{"formula": "methylated amorphous SiO2 (a model of SiOCH), with 2.8 Si-CH3 and 1.4 OH per nm²", "case": "reaction [C3H8Si]H* + RuO4 → [C3H8Si]ORuO2(OH)* at a full inhibitor layer of (dimethylamino)trimethylsilane (bound by SiMe3(NMe2) + H* → SiC3H9* + C2H7N; 0.7 per nm²), 1.45 nm² cell", "xc": "optB88-vdW//r2SCAN+rVV10", "remark": "not checked against measurements; one patch of a glass that a learned potential made; the slab may have a lower form", "ΔE_rxn (separated reactants → adsorbed products) [eV]": -0.70}
{"formula": "borosilicate glass with an atomic ratio B:Si = 4:15 (modeled as Si30B8O72)", "case": "reaction B-O + H2O → B-OH + H-O of one molecule with one B-O bond, attack on B in one BO3 unit, breaking a representative 1.37 Å bond to the O that bridges 1 B and 1 Si at 130°", "xc": "r2SCAN+rVV10", "remark": "this method missed its lab check on reaction energies; the glass is a bond-switching model", "energy of reaction from the separated gas molecule and glass, negative when energetically favored [eV]": -0.37}
{"formula": "conversion of adsorbed CH3C(CH2)C(CH2)(CH3)O and adsorbed oxygen into adsorbed CH3C(CH)C(CH2)(CH3)O and adsorbed OH on Ru(0001)", "xc": "r2SCAN+rVV10//rev-vdW-DF2", "remark": "not checked against measurements", "surface reaction energy ΔE, each adsorbate in its own cell [eV]": 0.36}
{"formula": "amorphous HfO2 with 6.7 OH/nm²", "case": "reaction O-H* + MoO2Cl2 → O-MoO2Cl* + HCl at a full inhibitor layer of 3-hexyne (bound by hexyne + H* → C6H11*; 2.5 per nm²), supercell area of 1.19 nm²", "xc": "HSE06-D3(BJ)//r2SCAN+rVV10", "remark": "not checked against measurements; one patch of a glass that a learned potential made", "ΔE_rxn (separated reactants → separated products) [eV]": 0.28}
{"formula": "dissociation of adsorbed CH3NH2 into adsorbed CH3NH and H on the Co/Si-terminated CoSi(100) surface", "xc": "optB88-vdW//rev-vdW-DF2", "remark": "not checked against measurements", "surface reaction energy ΔE, each adsorbate in its own cell [eV]": 0.07}
{"formula": "dissociation of adsorbed Al(CH3)F into adsorbed Al(CH3) and F on the Al/Co-terminated CoAl(110) surface", "xc": "r2SCAN+rVV10//rev-vdW-DF2", "remark": "this method puts whole depositions too far uphill; the slab's lower magnetic state isn't used", "surface reaction energy ΔE, each adsorbate in its own cell [eV]": 0.39}
{"formula": "decomposition of surface-bound Al(CH3)Cl2 to surface-bound Al(CH3)Cl and chlorine adatom on Rh(211)", "xc": "r2SCAN+rVV10//rev-vdW-DF2", "remark": "this method puts whole depositions too far uphill; the slab's lower magnetic state isn't used", "surface reaction energy ΔE, each adsorbate in its own cell [eV]": -0.35}
{"formula": "bare Cu(110)", "case": "reaction BuSH → SH* + C4H9* (BuSH = butanethiol), 1.08 nm² cell", "xc": "RPBE//r2SCAN+rVV10", "remark": "not checked against measurements", "ΔE_rxn (separated reactants → adsorbed products) [eV]": -0.34}